Simulation summary

With mBEEF, we obtain for Sc4Sb2PSe in P4/mmm a calculated bandgap of 0.00 eV.
Calculations on BaSr3O8 in Pmm2 (applied [001]–[100] shear of +3.38%) with TASK yield a calculated bandgap of 4.00 eV.
Calculations on KRuF6 in R-3 with DD-r2SCANH yield a calculated bandgap of 6.92 eV.
With HSE06+D3, we obtain for C6F8O4 in P-1 (uniaxially strained by +3% along [100], zero transverse strain) a calculated bandgap of 4.48 eV.
Calculations on CaCdPH in P63mc with HSE06 yield a calculated bandgap of 1.89 eV.
With HSE12s, we obtain for Sb4Te4Se3S in P1 (uniaxially strained by -3% along [010], zero transverse strain) a calculated bandgap of 0.00 eV.
With HSE06+D3(BJ), we obtain for C6H14AgN4O12 in P-1 (+1% biaxial strain parallel to (001)) a calculated bandgap of 0.00 eV.
Calculations on TiNb3S8 in P-3m1 (-3% biaxial strain parallel to (0001)) with GFN1-xTB (tight binding) (remark: doubtful: it relaxed to a cell whose proportions differ from the given one's by over 8%) yield a calculated bandgap of 0.00 eV.